Calculated properties

[rSCAN] Ta4NbVN6 (P-6) (remark: doubtful: it includes the strain energy of another functional's geometry): mixing energy relative to Ta2VN3 and Ta2NbN3 in the P-6 structure = 1.033 meV atom⁻¹